First-principles data

| Compound | Theory | Remark | Directionally averaged hole effective mass (harmonic mean) [m_e] |
|---|---|---|---|
| β-K2SO4-type Ba₂SiO₄ | GGA-PBEsol | doubtful | 2.738 |